Calculated properties

When Te vacancy in Cu10Te4S13 (Cm) (site 2a at 0.7 0 0.47) is calculated with r2SCAN with HSE06 band edges (remark: further charges may be stable), the zero phonon line (electron capture at charge +1) is 0.70 eV, the relaxation energy (electron capture at charge +1) is 0.09 eV, the emission peak if radiative (electron capture at charge +1) is 0.61 eV and the emission width at 300 K (electron capture at charge +1) is 0.16 eV.
We ran HSE06 hybrid DFT on a N_O center in Ga₃AlO₆ (R-3, no. 148) (site 18f at 0.0 0.3 0.38) (remark: further charges may be stable) and found that its zero phonon line (electron capture at charge 0) is 3.03 eV, its relaxation energy (electron capture at charge 0) is 1.45 eV, its mean phonon energy (electron capture at charge 0) is 63 meV, its lower bound on the Huang Rhys factor (electron capture at charge 0) is 23.1, its classical barrier to nonradiative capture (electron capture at charge 0) is 0.43 eV and its emission peak if radiative (electron capture at charge 0) is 1.58 eV.
When a v_Mg center in MgCdSe₂ (P3m1, no. 156) is calculated with r2SCAN+rVV10 with HSE06 band edges, the zero phonon line (electron capture at charge -1) is 1.03 eV, the relaxation energy (electron capture at charge -1) is 0.50 eV, the mean phonon energy (electron capture at charge -1) is 25 meV, the lower bound on the Huang Rhys factor (electron capture at charge -1) is 20.3, the classical barrier to nonradiative capture (electron capture at charge -1) is 0.14 eV and the emission peak if radiative (electron capture at charge -1) is 0.53 eV.
When a S_Al center in CaAl₄S₇ (Pmn2₁, no. 31) (site 4b at 0.12 0.65 0.22) is calculated with r2SCAN with HSE06 band edges (remark: further charges may be stable), the zero phonon line (electron capture at charge 0) is 2.82 eV, the relaxation energy (electron capture at charge 0) is 0.70 eV, the mean phonon energy (electron capture at charge 0) is 37 meV, the lower bound on the Huang Rhys factor (electron capture at charge 0) is 19.0, the classical barrier to nonradiative capture (electron capture at charge 0) is 1.59 eV and the emission peak if radiative (electron capture at charge 0) is 2.11 eV.
We ran r2SCAN with HSE06 band edges on a v_O center in orthorhombic BaSiO₃ (site 4a at 0.24 0.08 0.9) (remark: further charges may be stable) and found that its zero phonon line (electron capture at charge +1) is 3.23 eV, its relaxation energy (electron capture at charge +1) is 1.52 eV, its mean phonon energy (electron capture at charge +1) is 67 meV, its lower bound on the Huang Rhys factor (electron capture at charge +1) is 22.5, its classical barrier to nonradiative capture (electron capture at charge +1) is 0.48 eV and its emission peak if radiative (electron capture at charge +1) is 1.71 eV.
When Mg on Ti's site in MgTi2O2(PO4)2 (P21/c) is calculated with r2SCAN with HSE06 band edges, the zero phonon line (electron capture at charge -1) is 2.89 eV, the relaxation energy (electron capture at charge -1) is 1.76 eV, the mean phonon energy (electron capture at charge -1) is 66 meV, the lower bound on the Huang Rhys factor (electron capture at charge -1) is 26.5, the classical barrier to nonradiative capture (electron capture at charge -1) is 0.18 eV and the emission peak if radiative (electron capture at charge -1) is 1.12 eV.
We ran r2SCAN+rVV10 with HSE06 band edges on a Hᵢ center in Sn(IO₃)₄ (P-1, no. 2) (remark: further charges may be stable) and found that its zero phonon line (hole capture at charge -1) is 2.74 eV, its relaxation energy (hole capture at charge -1) is 1.25 eV, its mean phonon energy (hole capture at charge -1) is 49 meV, its classical barrier to nonradiative capture (hole capture at charge -1) is 0.44 eV, its emission peak if radiative (hole capture at charge -1) is 1.49 eV and its emission width at 300 K (hole capture at charge -1) is 0.68 eV.
We ran r2SCAN+rVV10 with HSE06 band edges on a C_O center in PdSeO₃ (C2/m, no. 12) (site 4i at 0.11 0 0.87) and found that its zero phonon line (hole capture at charge -1) is 1.30 eV, its relaxation energy (hole capture at charge -1) is 0.10 eV, its emission peak if radiative (hole capture at charge -1) is 1.21 eV and its emission width at 300 K (hole capture at charge -1) is 0.17 eV.
We ran r2SCAN with HSE06 band edges on a v_Mg center in MgO (Fm-3m, no. 225) (remark: further charges may be stable) and found that its zero phonon line (electron capture at charge -1) is 4.55 eV, its relaxation energy (electron capture at charge -1) is 1.25 eV, its mean phonon energy (electron capture at charge -1) is 66 meV, its lower bound on the Huang Rhys factor (electron capture at charge -1) is 18.8, its classical barrier to nonradiative capture (electron capture at charge -1) is 2.19 eV and its emission peak if radiative (electron capture at charge -1) is 3.30 eV.
We ran r2SCAN with HSE06 band edges on a v_O center in α-TeO₂ (remark: further charges may be stable) and found that its zero phonon line (electron capture at charge +2) is 2.21 eV, its relaxation energy (electron capture at charge +2) is 1.49 eV, its mean phonon energy (electron capture at charge +2) is 29 meV, its lower bound on the Huang Rhys factor (electron capture at charge +2) is 51.1, its classical barrier to nonradiative capture (electron capture at charge +2) is 0.09 eV and its emission peak if radiative (electron capture at charge +2) is 0.72 eV.
We ran r2SCAN with HSE06 band edges on K vacancy in KIO4 (I41/a) (remark: further charges may be stable) and found that its zero phonon line (electron capture at charge 0) is 2.63 eV, its relaxation energy (electron capture at charge 0) is 1.89 eV, its mean phonon energy (electron capture at charge 0) is 47 meV, its lower bound on the Huang Rhys factor (electron capture at charge 0) is 40.3 and its classical barrier to nonradiative capture (electron capture at charge 0) is 0.07 eV.
When Zn vacancy in La2ZnPtO6 (P21/c) is calculated with r2SCAN with HSE06 band edges (remark: further charges may be stable), the zero phonon line (electron capture at charge -1) is 2.77 eV, the relaxation energy (electron capture at charge -1) is 0.63 eV, the mean phonon energy (electron capture at charge -1) is 63 meV, the lower bound on the Huang Rhys factor (electron capture at charge -1) is 10.0, the classical barrier to nonradiative capture (electron capture at charge -1) is 1.81 eV and the emission peak if radiative (electron capture at charge -1) is 2.14 eV.